DFT results

1. Co₂Sc₃Si₃ (No. 63): DFT-r2SCAN density of states within about 0.4 eV of the Fermi level 0.611 states/eV per atom
2. Al₄Au₂PtAg (No. 4): DFT-PBEsol (remark: doubtful: it relaxed to a cell whose proportions differ from the given one's by over 8%) density of states within about 0.4 eV of the Fermi level 0.183 states/eV per atom, energy of mixing from AgAuAl2 and PtAuAl2 in the P-1 structure -6.117 meV/atom
3. Fe₃RuTa₂ (No. 194), neutral tantalum on the ruthenium site, simulation box of 36 atoms: r²SCAN+rVV10 density of states within about 0.4 eV of the Fermi level 0.930 states/eV per atom, spin polarisation near the Fermi level 3.19 %, largest spin moment on one atom 2.522 μB
4. AgRhCa₂N (No. 123): DFT-PBEsol density of states within about 0.4 eV of the Fermi level 0.386 states/eV per atom, shear modulus (Hill average) 43.89 GPa, Young's modulus (Hill average) 112.0 GPa, elastic constant C11 129.0 GPa, elastic constant C12 21.70 GPa, elastic constant C13 49.93 GPa
5. CuAuBa₂As₂ (No. 187), cadmium substitutional on copper, 1-in-4 replacement: TM density of states within about 0.4 eV of the Fermi level 0.355 states/eV per atom
6. Ti4N (Cmmm), neutral N interstitial, 30-atom cell: TM density of states within about 0.4 eV of the Fermi level 0.796 states/eV per atom
7. Ga₃Cd₂ZnV (No. 12): DFT-PBEsol density of states within about 0.4 eV of the Fermi level 0.365 states/eV per atom, shear modulus (Hill average) 52.09 GPa, Young's modulus (Hill average) 131.8 GPa, highest zone-centre vibration of the computed cell 256.5 cm⁻¹, Poisson's ratio (Hill average) 0.265, longitudinal speed of sound in a polycrystal 4.655 km/s
8. SnZn₆Ag₆ (No. 12), neutral interstitial boron, simulation box of 26 atoms: DFT (LDA) density of states within about 0.4 eV of the Fermi level 0.253 states/eV per atom
9. 2H-niobium diselenide (No. 194): optB88-vdW density of states within about 0.4 eV of the Fermi level 0.747 states/eV per atom
10. Au2Ag3 (C2/m): DFT-PBEsol density of states within about 0.4 eV of the Fermi level 0.256 states/eV per atom
11. CoNi5S8 (I-4m2): DFT-HSE06 density of states within about 0.4 eV of the Fermi level 0.315 states/eV per atom
12. Ru₆NbTa₂Ti₃ (No. 139): DFT-PBEsol density of states within about 0.4 eV of the Fermi level 1.102 states/eV per atom
13. La2Sr2Zn (Fmmm): vdW-DF3-opt1 density of states within about 0.4 eV of the Fermi level 1.386 states/eV per atom
14. BaIrF₆ (barium hexafluoroiridate(IV)) (No. 166), potassium substitutional on barium, 1-in-8 replacement: DFT-PBEsol density of states within about 0.4 eV of the Fermi level 0.615 states/eV per atom, spin polarisation near the Fermi level -65.30 %, net spin moment of the cell 9 μB, largest spin moment on one atom 0.650 μB
15. CuSrP (No. 194), sulfur substitutional on phosphorus, 1-in-8 replacement: DFT-PBEsol density of states within about 0.4 eV of the Fermi level 0.305 states/eV per atom
16. GaCa₃O (No. 221): DFT-HSE06 density of states within about 0.4 eV of the Fermi level 0.458 states/eV per atom
17. Rh₇Ir₂ (No. 162): HSEsol density of states within about 0.4 eV of the Fermi level 0.894 states/eV per atom
18. Nb4W3C3N4 (P3m1): WC density of states within about 0.4 eV of the Fermi level 0.197 states/eV per atom
19. ZnRh₆Ir (No. 123), neutral zinc on the rhodium site (next to 2 Ir, 8 Rh and 2 Zn), simulation box of 32 atoms: DFT-HSE06 density of states within about 0.4 eV of the Fermi level 0.647 states/eV per atom
20. SnCo₄Hf₈Sb₃ (No. 8): DFT-HSE06 density of states within about 0.4 eV of the Fermi level 0.455 states/eV per atom
21. Sn₂RhLa₆ (No. 157), neutral interstitial hydrogen, simulation box of 27 atoms: DFT-r2SCAN density of states within about 0.4 eV of the Fermi level 0.969 states/eV per atom
22. Zn₄Cu₃Ru (No. 123), neutral ruthenium on the copper site (site 3 of 3), simulation box of 32 atoms: DFT-r2SCAN density of states within about 0.4 eV of the Fermi level 0.369 states/eV per atom
23. Ta2WAl (P4/mmm), Ge substituting for Al, 1 in 8: vdW-DF3-opt1 density of states within about 0.4 eV of the Fermi level 0.616 states/eV per atom
24. AuPd₅Sr₈ (No. 82), silver substitutional on palladium (site 1 of 2), Ag doping level: 5%: DFT-PBEsol density of states within about 0.4 eV of the Fermi level 0.451 states/eV per atom